| compound | system | functional | remark | result |
|---|---|---|---|---|
| structurally rearranged NH2- and NH-functionalized amorphous Si3N4 with fluorine in place of 3.4 NH2 groups per square nanometer | reaction NH2(surface) + HF(g) → F(surface) + NH3(g), 1.16 nm² supercell | rev-vdW-DF2//r²SCAN+rVV10 | not checked against measurements; its edge-sharing tetrahedra may be unusually reactive; one patch of a glass that a learned potential made | mean reaction energy (from zero up to this coverage) -0.82 eV; mean reaction energy (from 2.6 per nm² up to this coverage) -0.55 eV |
| Si(111) with one H on every top Si atom after H→F exchange of 5.2 per nm² | reaction H(surface) + HF(g) → F(surface) + H2(g), 1.15 nm² supercell | HSE06//r²SCAN+rVV10 | r2SCAN+rVV10 missed its lab check on metals | mean reaction energy (from zero up to this coverage) -0.79 eV; mean reaction energy (from 2.6 per nm² up to this coverage) -0.77 eV |
| Ir(111) + 7.9 Cl/nm² (adsorbed on the bare surface) | reaction Cl(g) → Cl(surface), 0.76 nm² supercell | rev-vdW-DF2//r²SCAN+rVV10 | r2SCAN+rVV10 missed its lab check | mean reaction energy (from zero up to this coverage) -3.04 eV |
| amorphous HfO2 surface with a starting OH density of 6.7 nm⁻², of which 3.3 nm⁻² has been replaced by fluorine | reaction OH(surface) + 1/2 F2(g) → F(surface) + 1/2 O2(g) + 1/2 H2(g), 1.20 nm² supercell | RPBE//r²SCAN+rVV10 | not checked against measurements; a rebuilt layer, which a real surface needn't reach; one patch of a glass that a learned potential made | mean reaction energy (from zero up to this coverage) -0.96 eV |
| OH-terminated α-quartz SiO2(0001) (9.7 geminal OH per nm²) after uptake of 1.4 HCl per nm² | reaction HCl(g) → HCl(surface, split or whole), 1.44 nm² supercell | RPA@PBEsol//r²SCAN+rVV10 | not checked against measurements | mean reaction energy (from zero up to this coverage) -0.12 eV |
| 4H-SiC(0001), with one H on each top Si atom, after adsorbing 24.4 O per nm² | reaction H2O(g) → O(surface) + H2(g), 0.98 nm² supercell | RPBE//r²SCAN+rVV10 | r2SCAN+rVV10 missed its lab check on metals; a rebuilt layer, which a real surface needn't reach; on the hexagonally stacked one of this polytype's two terraces | mean reaction energy (from zero up to this coverage) -0.86 eV |
| initially clean NiAl(110) after adsorption of 13.0 Br atoms per nm² | reaction 1/2 Br2(g) → Br(surface), 0.92 nm² supercell | rev-vdW-DF2//r²SCAN+rVV10 | r2SCAN+rVV10 missed its lab check; a rebuilt layer, which a real surface needn't reach | mean reaction energy (from zero up to this coverage) -1.48 eV; mean reaction energy (from 8.7 per nm² up to this coverage) -1.10 eV |
| initially bare Mo(100), after adsorbing 30.3 F per nm² | reaction 1/2 F2(g) → F(surface), 0.79 nm² cell | r²SCAN+rVV10 | this method missed its lab check; a rebuilt layer, which a real surface needn't reach; its electronic state is in doubt; r2SCAN+rVV10's magnetism here may be an artefact | mean reaction energy (from zero up to this coverage) -3.76 eV; mean reaction energy (from 20.2 per nm² up to this coverage) -3.37 eV |
| Ge(100)-p(2×2) + 12.5 O/nm², adsorbed on the bare buckled-dimer surface | reaction H2O(g) → O(surface) + H2(g), 1.28 nm² supercell | r²SCAN+rVV10 | this method missed its lab check on metals; a rebuilt layer, which a real surface needn't reach | mean reaction energy (from zero up to this coverage) -0.30 eV |
| initially bare bixbyite Y2O3(111), after adsorbing 3.1 HCl per nm² | reaction HCl(g) → HCl(surface, split or whole), 1.94 nm² cell | RPA@PBEsol//r²SCAN+rVV10 | not checked against measurements; a rebuilt layer, which a real surface needn't reach | mean reaction energy (from zero up to this coverage) -2.71 eV |
| initially bare Cu(100), after adsorbing 11.8 H per nm² | reaction 1/2 H2(g) → H(surface), 1.01 nm² cell | r²SCAN+rVV10 | this method missed its lab check | mean reaction energy (from zero up to this coverage) -0.24 eV; mean reaction energy (from 7.9 per nm² up to this coverage) -0.20 eV |
| W(110) + 7.1 Cl/nm² (adsorbed on the bare surface) | reaction HCl(g) → Cl(surface) + 1/2 H2(g), 0.85 nm² supercell | RPBE//r²SCAN+rVV10 | r2SCAN+rVV10 missed its lab check | mean reaction energy (from zero up to this coverage) -1.27 eV |